r²SCAN+U gives Cu$_{3}$TeO$_{3}$Cl$_{3}$ (#2) a magnetic moment per atom of 0.00 Bohr magnetons per atom. DFT (r2SCAN) gives La2B3C2 (P2/m) an elastic stiffness constant C$_{11}$ of 116 GPa, an elastic stiffness constant C$_{12}$ of 90.7 GPa, an elastic stiffness constant C$_{13}$ of -7.4 GPa, an elastic stiffness constant C$_{22}$ of 184 GPa, an elastic stiffness constant C$_{23}$ of -9.1 GPa and an elastic stiffness constant C$_{33}$ of 447 GPa. DFT (r2SCAN) gives CaLa2Ta2N6 (I4/mmm) a lanthanum 5d occupation number per atom of 1.3, an occupied La 5d band centre relative to the VBM of -3.24 eV, a lanthanum 4f occupation number per atom of 0.2, an occupied La 4f band centre relative to the VBM of -2.40 eV, a tantalum 5d occupation number per atom of 2.7 and an occupied Ta 5d band centre relative to the VBM of -4.09 eV. DFT (r2SCAN) gives Ga$_{3}$RuCa$_{3}$ (#12) a CIELAB lightness L* of 77, an a* (CIELAB colour) of -2, a CIE 1976 b* coordinate of 4 and a metric chroma C*$_{ab}$ of 5. DFT (r2SCAN) gives epsilon-Fe$_{2}$N a CIELAB lightness L* of 76, an a* (CIELAB colour) of 0.00, a CIE 1976 b* coordinate of 2 and a metric chroma C*$_{ab}$ of 2. DFT (r2SCAN) gives ScSi (#62) a CIELAB lightness L* of 72, an a* (CIELAB colour) of 1, a CIE 1976 b* coordinate of 0.00 and a metric chroma C*$_{ab}$ of 1. DFT (r2SCAN) predicts that Pr3Sn (Pm-3m) has an absorptive part of the interband relative permittivity at 0.5 eV of 45, an absorptive part of the interband relative permittivity at 0.75 eV of 39, an absorptive part of the interband relative permittivity at 1 eV of 39, an absorptive part of the interband relative permittivity at 1.25 eV of 45, an absorptive part of the interband relative permittivity at 1.5 eV of 36 and an absorptive part of the interband relative permittivity at 2 eV of 17. DFT (r2SCAN) gives Sr2GeN2 (P42/mbc) an absorptive part of the interband relative permittivity at 0.5 eV of 21, an absorptive part of the interband relative permittivity at 0.75 eV of 7.0, an absorptive part of the interband relative permittivity at 1 eV of 2.4, an absorptive part of the interband relative permittivity at 1.25 eV of 0.82, an absorptive part of the interband relative permittivity at 1.5 eV of 0.70 and an absorptive part of the interband relative permittivity at 2 eV of 2.2.